{"compound": "PdTl (11-20)", "space_group": "P63/mmc, no. 194", "method": "DFT-r2SCAN", "vacuum work function [eV]": 3.8}